Q: What does transition-state theory on optB88-vdW//r2SCAN+rVV10 give for the reaction Si2Cl6 → Si(SiCl3)Cl2* + Cl* on pristine TiN(100) (1.16 nm² slab cell, gas phase at 10 Pa) (remark: r2SCAN+rVV10 missed its lab check on sticking probabilities; a lower path may exist; an unconfirmed saddle; the adsorbed molecule has a nearly broken bond; the product can fall back, so it assumes a further step that takes 1 s; the product is barely a minimum; with estimated vibrations)?
A: The log10 of the net rate per site in s⁻¹, ignoring competing reactions (150 °C) is -3.2, the log10 of the net rate per site in s⁻¹, ignoring competing reactions (250 °C) is -2.7, the log10 of the net rate per site in s⁻¹, ignoring competing reactions (350 °C) is -2.3 and the log10 of the net rate per site in s⁻¹, ignoring competing reactions (450 °C) is -2.0.

Q: What does ωB97M-V/SMD//B3LYP-D4 give for the second intermediate in the aqueous cleavage of the V-O bond of VO(OH)2-OVO(OH)2 (a cluster model of V2O5) by HF2⁻ (3 further explicit waters, etchant at 1 mol/L, a path on which the metal first binds the new group; at this point: with the bond whole and a new group other than water on the metal)?
A: The V-O Wiberg bond order (bond to the leaving group) is 0.41, the intrinsic atomic orbital charge on the central V is 1.48 e and the intrinsic atomic orbital charge on the leaving O is -0.74 e.